(110) Pd5Ag surface (P4/mmm), 11.7 Å slab by HISS (remark: doubtful: it includes the strain energy of another functional's geometry) => surface formation energy 1.31 J/m²
(100) Sc2In2GaN5 surface (C2/m), 9.2 Å slab by HSE06 (remark: doubtful: it includes the strain energy of another functional's geometry) => surface formation energy 2.92 J/m²
NbTi2SiC4 (P3m1), (11-20) surface, 8.1 Å film by r²SCAN => surface formation energy 1.96 J/m²
Ba2Nb2O7 (C2/m), (110) surface, 18.6 Å film by HSE06 => surface formation energy 0.41 J/m²
(10-10) NaGeSb surface (P63mc), 7.0 Å slab by r²SCAN (remark: doubtful: it includes the strain energy of another functional's geometry) => surface formation energy 0.64 J/m²
(100) CaHf2Ir2 surface (I4/mmm), 4.4 Å slab by HSE06 (remark: doubtful: it includes the strain energy of another functional's geometry) => surface formation energy 1.53 J/m²
Pd3Se (Cmcm), (100) surface, 11.5 Å film by r2SCAN+SOC (remark: doubtful: it includes the strain energy of another functional's geometry) => surface formation energy 1.36 J/m²
(100) K2CaBr4 surface (C2/m), 12.2 Å slab by LDA => surface formation energy 0.18 J/m²
(010) NbW3Mo surface (Fmm2), 6.7 Å slab by r²SCAN => surface formation energy 3.31 J/m²
(101) Sr2Pd surface (I4/mcm), 10.1 Å slab by HSE06 (remark: doubtful: it includes the strain energy of another functional's geometry) => surface formation energy 0.44 J/m²
(110) ordered CdSe0.5Te0.5 surface (Pmn21), 8.0 Å slab by TPSS (remark: doubtful: it includes the strain energy of another functional's geometry) => surface formation energy 0.42 J/m²
LaIrRhAs2 (P4/nmm), (100) surface, 4.3 Å film by rev-vdW-DF2 (remark: doubtful: it includes the strain energy of another functional's geometry) => surface formation energy 1.11 J/m²
BaMnFeAs2 (I-4m2), (100) surface, 7.9 Å film by PET-OMat-S (machine-learned potential) => surface formation energy 0.78 J/m²
Mg2LaAu4Zn (R-3m), (11-20) surface, 6.8 Å film by HSE06 (remark: doubtful: it includes the strain energy of another functional's geometry) => surface formation energy 0.92 J/m²
MgZrRhZn (F-43m), (110) surface, 9.1 Å film by LDA (remark: doubtful: it includes the strain energy of another functional's geometry) => surface formation energy 1.65 J/m²
(010) Cs4IrO4 surface (C2/m), 6.7 Å slab by SevenNet-0 (machine-learned potential) => surface formation energy 0.19 J/m²
(11-20) LaYNi4Sn2 surface (P-6m2), 8.7 Å slab by PET-OMat-S (machine-learned potential) => surface formation energy 1.18 J/m²
(10-11) Ni6ZnGa8 surface (R-3), 11.1 Å slab by r2SCAN+rVV10 (remark: doubtful: it includes the strain energy of another functional's geometry) => surface formation energy 1.99 J/m²
(11-20) YAlCO surface (R-3m), 5.2 Å slab by r²SCAN => surface formation energy 2.00 J/m²
(110) CoPtSi surface (F-43m), 3.9 Å slab by PBEsol+SOC => surface formation energy 2.16 J/m²
(010) TiPtGe2 surface (Pmc21), 19.3 Å slab by rev-vdW-DF2 (remark: doubtful: it includes the strain energy of another functional's geometry) => surface formation energy 1.54 J/m²
(100) MgNiSn2 surface (Cmmm), 9.2 Å slab by GAM (remark: doubtful: it includes the strain energy of another functional's geometry) => surface formation energy 0.61 J/m²
Rh2Pt3 (I4/mmm), (101) surface, 8.1 Å film by PET-OMat-S (machine-learned potential) => surface formation energy 2.05 J/m²
(001) oP10-CrB4 surface, 8.5 Å slab by LDA (remark: doubtful: it includes the strain energy of another functional's geometry) => surface formation energy 3.60 J/m²
(11-20) ordered GaP0.5Sb0.5 surface (P3m1), 6.1 Å slab by r2SCAN+rVV10 => surface formation energy 0.65 J/m²
(100) Fe7Si surface (I4/mmm), 7.9 Å slab by HSE06 (remark: doubtful: it includes the strain energy of another functional's geometry) => surface formation energy 2.03 J/m²
(11-20) Ga4BAs4Sb surface (R3m), 5.9 Å slab by HSE06 (remark: doubtful: it includes the strain energy of another functional's geometry) => surface formation energy 0.46 J/m²
W2NiB2 (Immm), (010) surface, 4.5 Å film by r²SCAN => surface formation energy 3.15 J/m²
Y4ScAs5 (I4/m), (100) surface, 9.0 Å film by BLYP (remark: doubtful: it includes the strain energy of another functional's geometry) => surface formation energy 0.68 J/m²
In2Se (P-3m1), (11-20) surface, 8.1 Å film by LDA (remark: doubtful: it includes the strain energy of another functional's geometry) => surface formation energy 0.46 J/m²
(11-20) RhAl3S6 surface (R-3), 12.0 Å slab by mBEEF (remark: doubtful: it includes the strain energy of another functional's geometry) => surface formation energy 0.56 J/m²
HfTi3Ga2 (Pmc21), (110) surface, 9.5 Å film by MS-B86bl (remark: doubtful: it includes the strain energy of another functional's geometry) => surface formation energy 2.00 J/m²